{"compound": "IGZO (InGaZnO4)", "space_group": "P2/m", "system": "O-site P, ordered cation arrangement, at the O site with 2 Ga and 2 Zn nearest neighbours, mean distance 2.03 Å, net magnetization 0 μB in charge state +1 and 1 μB in charge state 0, metastable structure in charge state +1", "method": "HISS", "remark": "one charge is never the lowest (negative U); this method missed its lab check", "charge-state transition level (+/0) referenced to the VBM [eV]": 2.73, "charge-state transition level (+/0) under the CBM [eV]": 1.32}
{"compound": "polar orthorhombic hafnium oxide", "space_group": "Pca21", "system": "Hf-site Ru", "method": "G0W0 from r²SCAN + r²SCAN relaxation energies", "remark": "not converged with the cell's size; less sure for a partly filled d or f shell; a charge may not be stable; the carriers may be the host's own; the host's gap may be too narrow; a doubtful quasiparticle; not checked against measurements", "charge-state transition level (4+/3+) referenced to the VBM [eV]": 0.19}
{"compound": "Ga_BV_N centre in freestanding single-layer hexagonal BN", "method": "r²SCAN+rVV10 + spin-orbit coupling", "remark": "such values missed their lab check", "charge-state transition level (+/0) referenced to the VBM [eV]": 1.24, "ε(+1/0) vs. vacuum [eV]": -4.80, "charge-state transition level (0/-) referenced to the VBM [eV]": 3.77, "ε(0/-1) vs. vacuum [eV]": -2.27}
{"compound": "rutile titanium dioxide", "space_group": "P42/mnm", "system": "Ti-site Bi", "method": "r²SCAN with HSE06 band edges", "remark": "spin-orbit coupling matters here, and is left out; the host's gap is unsure; this method missed its lab check", "charge-state transition level (+/-) referenced to the VBM [eV]": 1.81, "charge-state transition level (+/-) under the CBM [eV]": 1.57}
{"compound": "quartz (silica)", "space_group": "P3221", "system": "O-site P", "method": "DD-RSH-CAM", "remark": "the host's gap may be too wide; this method missed its lab check", "charge-state transition level (3+/2+) referenced to the VBM [eV]": 3.13, "charge-state transition level (3+/2+) under the CBM [eV]": 7.80, "charge-state transition level (2+/+) referenced to the VBM [eV]": 3.96, "charge-state transition level (2+/+) under the CBM [eV]": 6.97, "charge-state transition level (+/0) referenced to the VBM [eV]": 4.25, "charge-state transition level (+/0) under the CBM [eV]": 6.67}
{"compound": "indium phosphide (InP)", "system": "In-site Au, μ_tot(q = -1) = 1 μB, μ_tot(q = -2) = 0 μB", "method": "DD-r²SCAN", "charge-state transition level (-/2-) referenced to the VBM [eV]": 0.90, "charge-state transition level (-/2-) under the CBM [eV]": 0.58}
{"compound": "m-zirconia", "system": "vacant Zr site, N↑ − N↓ equivalent to 0 μB at q = -2 and 1 μB at q = -3, higher-lying local minimum at q = -3", "method": "r2SCAN", "remark": "one charge is never the lowest (negative U); this method missed its lab check", "charge-state transition level (2-/3-) referenced to the VBM [eV]": 1.47, "charge-state transition level (2-/3-) under the CBM [eV]": 2.68}
{"compound": "wurtzite AlN", "space_group": "P63mc", "system": "interstitial C", "method": "r²SCAN with HSE06 band edges", "remark": "a lower state may be missing; an unsure finite-size correction; the host's gap may be too narrow", "charge-state transition level (4+/2+) referenced to the VBM [eV]": 0.65, "charge-state transition level (4+/2+) under the CBM [eV]": 4.95}
{"compound": "4H-silicon carbide", "system": "B interstitial defect, N↑ − N↓ equivalent to 0 μB at q = +3 and 1 μB at q = +2, higher-lying local minimum at q = +3", "method": "HISS", "remark": "this method missed its lab check", "charge-state transition level (3+/2+) referenced to the VBM [eV]": 1.05, "charge-state transition level (3+/2+) under the CBM [eV]": 2.63}
{"compound": "Zn on Sn's site in free-standing monolayer 1T-SnS2", "method": "r²SCAN+rVV10 + spin-orbit coupling", "remark": "one charge is never the lowest in HSE06 (negative U); such values missed their lab check", "charge-state transition level (0/-) referenced to the VBM [eV]": 1.42, "charge-state transition level (0/-) under the CBM [eV]": 0.53, "ε(0/-1) vs. vacuum [eV]": -5.69, "charge-state transition level (-/2-) referenced to the VBM [eV]": 1.68, "charge-state transition level (-/2-) under the CBM [eV]": 0.28, "ε(-1/-2) vs. vacuum [eV]": -5.43}
{"compound": "α-alumina", "space_group": "R-3c", "system": "Al-site Bi", "method": "r²SCAN with HSE06 band edges", "remark": "spin-orbit coupling matters here, and is left out; the host's gap may be too narrow", "charge-state transition level (2+/+) referenced to the VBM [eV]": 2.38, "charge-state transition level (2+/+) under the CBM [eV]": 5.73, "charge-state transition level (+/0) referenced to the VBM [eV]": 2.88, "charge-state transition level (+/0) under the CBM [eV]": 5.23, "charge-state transition level (0/-) referenced to the VBM [eV]": 7.22, "charge-state transition level (0/-) under the CBM [eV]": 0.89}
{"compound": "Fe on Mo's site beside a vacancy of S in free-standing monolayer 2H-MoS2", "method": "HSE06", "remark": "a charge is only barely stable; such values missed their lab check", "charge-state transition level (-/2-) referenced to the VBM [eV]": 2.22, "charge-state transition level (-/2-) under the CBM [eV]": 0.00, "ε(-1/-2) vs. vacuum [eV]": -4.15}
{"compound": "beta-silicon nitride", "system": "Au interstitial defect, μ_tot(q = -2) = 1 μB, μ_tot(q = -3) = 0 μB", "method": "r2SCAN", "remark": "one charge is never the lowest (negative U); this method missed its lab check", "charge-state transition level (2-/3-) referenced to the VBM [eV]": 4.46, "charge-state transition level (2-/3-) under the CBM [eV]": 0.53}
{"compound": "ferroelectric lithium niobate", "space_group": "R3c", "system": "O-site B", "method": "r²SCAN with HSE06 band edges", "remark": "the host's gap is unsure", "charge-state transition level (-/3-) referenced to the VBM [eV]": 4.50, "charge-state transition level (-/3-) under the CBM [eV]": 0.53}
{"compound": "silicon (Si)", "system": "C–As defect pair (C_{i}–As_{Si}), ground-state configuration in each charge state", "method": "HSE06", "charge-state transition level (0/-) referenced to the VBM [eV]": 0.79, "pressure coefficient of ε(0/-1) − EV [meV/GPa]": -12, "d(EC − ET)/dp, 0/-1 level [meV/GPa]": -6}
{"compound": "free-standing ML GaTe containing a same-plane V_TeV_Te divacancy", "method": "r²SCAN+rVV10", "remark": "the same atoms are lower as another defect; such values missed their lab check", "charge-state transition level (2+/+) referenced to the VBM [eV]": -0.28, "charge-state transition level (2+/+) under the CBM [eV]": 2.13, "ε(+2/+1) vs. vacuum [eV]": -5.82}